| crystal | system | functional | remark | result |
|---|---|---|---|---|
| single Ti atom on free-standing graphene with an O-doped divacancy (4 rim C atoms replaced by O) | at its deepest site | r2SCAN+rVV10 | a lower state that displaces an atom of the sheet isn't counted | distance from the sheet's mid-plane 0.01 Å; Bader charge of Ti 1.94 e; Hirshfeld moment of Ti 0.00 μB; net spin moment 0 μB; shortest Ti-O distance 1.90 Å; shortest Ti-C distance 1.94 Å |
| MoSi2(110) surface step SiH3F(a) → SiH2F(a) + H(a) (tetragonal phase, Mo/Si-terminated) | - | harmonic transition-state theory on r2SCAN+rVV10//rev-vdW-DF2 | the same calculation in rev-vdW-DF2 missed its lab check on barriers; it probably has a faster way to split | log10 of the forward rate constant in s⁻¹ (200 °C) 12.5; log10 of the forward rate constant in s⁻¹ (300 °C) 12.7; log10 of the forward rate constant in s⁻¹ (400 °C) 12.7; log10 of the backward rate constant in s⁻¹ (300 °C, per site at unit coverages) 13.0; log10 of the reaction probability per collision from the gas (300 °C) 0.0 |
| layered hexagonal AlN alloyed with Ca and Si (8.33% and 8.33% of the cation sublattice, respectively), flat layers imposed | clamped to the wurtzite phase's (0001) plane at +3% biaxial strain, one quasi-random Al40Ca4Si4N48 cell | r2SCAN+rVV10 | - | volume per cation site 19.54 Å³; c/a ratio 1.333; mean in-plane stress (positive if tensile) -14.9 GPa |
| amorphous InGaZnO4 (cooled at 3 K/ps) | defect-free, quenched sample 3 | HSE06 ΔSCF on r2SCAN geometries | such values missed their lab check; a learned potential made the glass | change in the mean binding-energy difference O 1s less In 3d (relative to crystalline In2O3) 0.17 eV; change in the mean binding-energy difference O 1s less Ga 2p (relative to crystalline β-Ga2O3) -0.24 eV; change in the mean binding-energy difference O 1s less Zn 2p (relative to crystalline ZnO) -0.24 eV |
| OH-terminated amorphous SiO2 (4.1 OH nm⁻²) | tetrakis(dimethylamido)hafnium adsorbed on a full inhibitor layer of pivalic acid (bound by tBuCOOH + OH* → C5H9O2* + H2O; 2.8 per nm²), 1.45 nm² cell, gas at 10 Pa | transition-state theory on rev-vdW-DF2//r2SCAN+rVV10 | not checked against measurements; one patch of a glass that a learned potential made; the slab has a lower form; with estimated vibrations | log10 of the equilibrium fractional coverage by the intact molecule, ignoring reactions (250 °C) -9.2 |
| gaseous H2NCH2CH2NH2⁺ | doublet, cation of: ethylenediamine | ωB97X-D3(BJ) | - | Hirshfeld charge on each NH2 group 0.28 e; Hirshfeld charge on each CH2 group 0.22 e; Hirshfeld spin population on each NH2 group 0.28; Hirshfeld spin population on each CH2 group 0.22 |
| O interstitial in amorphous In-Ga-Zn-O (In:Ga:Zn = 3:2:1) | at a site where it rests at charge 0 as a peroxide ion, with O bonded to Ga at 1.93 Å, In at 2.28 Å, and O bonded to In at 2.25 Å | HSE06 (relaxed in HSE06) | a learned potential made the glass; not checked against measurements, and a related check on crystals missed; one site in one model; a lower form of another sort isn't counted | transition level below conduction band (-1/-2) 1.69 eV; transition level above valence band (-1/-2) 0.91 eV |
| w-AlN | Zn_Al center | hybrid DFT (HSE06) | - | distance from the Zn atom to its nearest neighbour, N (charge +1) 1.91 Å; displacement of the Zn atom from the lattice site (charge +1) 0.12 Å; distance from the Zn atom to its nearest neighbour, N (charge 0) 1.97 Å; displacement of the Zn atom from the lattice site (charge 0) 0.10 Å; distance from the Zn atom to its nearest neighbour, N (charge -1) 2.02 Å; displacement of the Zn atom from the lattice site (charge -1) 0.02 Å |